Formula & Symmetry & System & Theory & Remark & Result \\
\hline
GaTi3 & Pm-3m & (111) facet, 13.7 Å thick film & DFT-r2SCAN & - & mean distance to the nearest neighbour 2.780 Å; distance between the film's outermost nuclei 11.64 Å; shortest distance between two atoms 2.757 Å \\
ScNi5 & P6/mmm & Al substituting for Ni (6-fold site), 3.33% Al & DFT-PBEsol & - & density of states within about 0.4 eV of the Fermi level 1.110 states/eV per atom; spin polarisation near the Fermi level -11.31 %; largest spin moment on one atom 0.180 μB \\
Zr2Ta2WC5 & C2/m & neutral Zr vacancy, 30-atom cell, from the pure elements & DFT-r2SCAN & - & defect formation energy 5.5 eV \\
VTi3O8 & P2/m & sulfur atom occupying an oxygen lattice site (S_O) (site 4 of 4), on 1 of 32 sublattice sites & DFT-HSE06 & - & lattice constant a 4.630 Å; lattice constant b 2.953 Å; lattice constant c 9.267 Å; mean distance from the doped site to its 3 nearest neighbours 2.294 Å; change in volume per atom 4.067 % \\
rock salt cadmium monosulfide & Fm-3m & ruthenium atom occupying a cadmium lattice site (Ru_Cd), on 1 of 27 sublattice sites & PBEsol+SOC & doubtful: the moment doesn't fit the electron count, so bands are partly filled on this k-mesh & net spin moment of the cell 0.680 μB; largest spin moment on one atom 0.422 μB; largest orbital moment on one atom, in size 0.247 μB \\
Zn7V & Fm-3m & neutral zinc vacancy (Vac_Zn) (next to 12 Zn), vanadium-rich, 32 atoms/cell & PET-OMat-S (machine-learned potential) & - & defect formation energy -0.3 eV \\
AlK2F6 & - & (10-10)-oriented film, about 10 Å thick, orientation given in the ordered crystal's axes, with sodium in place of the outermost potassium & DFT-r2SCAN & - & density of states within about 0.2 eV of the Fermi level 1.324 states/eV per atom \\
K2NiF4 & I4/mmm & (001) surface, 6.5 Å film & LDA+U+SOC & not the ground state; doubtful: it includes the strain energy of another functional's geometry & surface energy 0.3 J/m2 \\
ZrHf2N & Cmmm & oxygen atom occupying a nitrogen lattice site (O_N), on 1 of 9 sublattice sites & DFT-HSE06 & - & density of states within about 0.4 eV of the Fermi level 0.335 states/eV per atom \\
GaCrNbC & P6_3mc & (11-20) facet, 7.5 Å thick film & DFT-HSE06 & - & density of states within about 0.2 eV of the Fermi level 0.257 states/eV per atom; spin polarisation near the Fermi level 32.99 %; largest spin moment on one atom 2.475 μB \\
Ba4Mg2AsO5 & P1 & middle pair & r2SCAN+D4 & doubtful: it includes the strain energy of another functional's geometry & interaction energy of the pair (negative for attraction) -2.345 eV \\
IrRuO4 & Cmmm & neutral interstitial carbon (C_i), 24-atom supercell & DFT-PBEsol & - & density of states within about 0.4 eV of the Fermi level 0.445 states/eV per atom \\
Pt2Hf2Se3Te5 & P1 & vanadium atom occupying a platinum lattice site (site 2 of 2), on 1 of 4 sublattice sites & DFT-HSE06 & doubtful: it includes the strain energy of another functional's geometry & substitution energy -0.4 eV \\
In4Bi3LaO12 & Pm & - & DFT-HSE06 & - & energy of formation -1.7 eV/atom \\
PdRh2Se4 & Fd-3m & Ru substituting for Rh, 12.5% Ru & r2SCAN+rVV10 & - & density of states within about 0.4 eV of the Fermi level 0.537 states/eV per atom \\
InHg2CsTe4 & I222 & neutral cesium vacancy (V_Cs), 32-atom cell, μi = μi(pure element) & DFT (LDA) & doubtful: it includes the strain energy of another functional's geometry & defect formation energy 4.4 eV \\
Bi2RuSc6 & P-62m & neutral ruthenium on the bismuth site (Ru_Bi), 27-atom cell, μi = μi(pure element) & PET-MAD-S 1.6 (machine-learned potential) & - & defect formation energy 1.2 eV \\
Cd5ZnS5Te & Cm & - & MACE-MPA-0 (machine-learned potential) & - & bulk modulus 47 GPa \\
K6AsBi & P-6m2 & - & SCAN+rVV10 & - & volume 40 Å³/atom \\
GaAlTeSe4 & I-4 & - & MS-B86bl & - & hole mass (harmonic mean over directions) 1.156 m_e; energy of mixing from Al2TeSe4 and Ga2TeSe4 in the I4/m structure 1.020 meV/atom \\
GaRuZrSc & P4mm & (110) facet, 6.9 Å thick film & DFT-PBEsol & - & density of states within about 0.2 eV of the Fermi level 0.820 states/eV per atom \\
InCuBa3 & C2/m & neutral barium vacancy (V_Ba) (4-fold site), 30-atom supercell & DFT-HSE06 & doubtful: a reported test of magnetic order or of stability may not show what is said of it & density of states within about 0.4 eV of the Fermi level 0.771 states/eV per atom \\
MoWGe4 & P4/mmm & (110) facet, 9.3 Å thick film & DFT-r2SCAN & - & work function 4.4 eV \\
CuAg4 & - & (001)-oriented film, ~11 Å thick ({103} of the parent tetragonal lattice), outermost Ag replaced by Pd & DFT-PBEsol & - & work function 4.9 eV \\